At the PET-MAD-S 1.6 (machine-learned potential) level, Sn3Ge4Te7 (#12) ((010) biaxial strain, ε = -1.5%) shows an E_strained − E_unstrained of 3.591 meV per atom and a mean in-plane stress σ_∥ (positive = tensile) of -1.346 GPa. At the EAM (force field) level, FeCo3 (#65) (uniaxially strained by +2.25% along [001], zero transverse strain) shows an E_strained − E_unstrained of 4.419 meV per atom and a uniaxial stress (tension positive) of 5.373 GPa. At the rigid-ion Morse (force field) level, brookite titanium(IV) oxide ((001) biaxial strain, ε = -1.2%) shows an E_strained − E_unstrained of 4.043 meV per atom and a mean in-plane stress σ_∥ (positive = tensile) of -4.905 GPa. According to PET-OMAD-S (machine-learned potential), Co4GeSi3 (#146) ((0001) biaxial strain, ε = +2%) has an E_strained − E_unstrained of 9.958 meV per atom and a mean in-plane stress σ_∥ (positive = tensile) of 7.159 GPa. At the EAM (force field) level, Fe2PtNi9 (#123) ((100) biaxial strain, ε = +3%) shows an E_strained − E_unstrained of 8.645 meV per atom and a mean in-plane stress σ_∥ (positive = tensile) of 3.593 GPa. At the MACE-MPA-0 (machine-learned potential) level, CSi7 (#6) (uniaxial [100] strain of -3%) shows an E_strained − E_unstrained of 8.159 meV per atom and a uniaxial stress (tension positive) of -4.901 GPa. At the PET-MAD-S 1.6 (machine-learned potential) level, Au5Cu3Sn8 (P2/m) (-1% uniaxial strain along [001]) shows an E_strained − E_unstrained of 0.824 meV per atom and a uniaxial stress (tension positive) of -1.268 GPa. At the SevenNet-0+D3(BJ) (machine-learned potential) level, Ti2N2O (#36) (ε_biax = -3% in the (100) plane, all other strains zero) shows an E_strained − E_unstrained of 7.624 meV per atom and a mean in-plane stress σ_∥ (positive = tensile) of -2.662 GPa. According to SevenNet-l3i5 (machine-learned potential), Li2TaNbO6 (#148) (uniaxial [1-100] strain of +0.75%) has an E_strained − E_unstrained of 0.373 meV per atom and a uniaxial stress (tension positive) of 1.440 GPa. At the PBEsol level, cubic perovskite BaMoO3 (Pm-3m) (+2% biaxial strain in the (110) plane, other dimensions held) shows an E_strained − E_unstrained of 13.27 meV per atom and a mean in-plane stress σ_∥ (positive = tensile) of 8.093 GPa. According to r2SCAN, Ba2TiZrO6 (#123) (uniaxial [100] strain of -1%) has an E_strained − E_unstrained of 1.190 meV per atom and a uniaxial stress (tension positive) of -2.771 GPa. According to PBE, R8 elemental silicon ((0001) biaxial strain, ε = +1%) has an E_strained − E_unstrained of 2.164 meV per atom and a mean in-plane stress σ_∥ (positive = tensile) of 1.891 GPa. According to PET-MAD-S 1.6 (machine-learned potential), a sheet of HfZrSe2Te2 (+3% uniaxial strain along a shortest lattice vector) has an E_strained − E_unstrained of 6.458 meV per atom and a σ_2D (uniaxial, tensile positive) of 1.551 N/m. According to LDA, Ag5NiSn2 (Pmm2) (+1% uniaxial strain along [100]) (remark: doubtful) has an E_strained − E_unstrained of 0.686 meV per atom. At the SevenNet-0 (machine-learned potential) level, InGa2AlO6 (R3) (+3% biaxial strain in the (0001) plane, other dimensions held) shows an E_strained − E_unstrained of 26.34 meV per atom and a mean in-plane stress σ_∥ (positive = tensile) of 12.69 GPa. According to PBE, marcasite-type osmium diphosphide (uniaxial [010] strain of +0.8%) has an E_strained − E_unstrained of 1.457 meV per atom and a uniaxial stress (tension positive) of 3.905 GPa.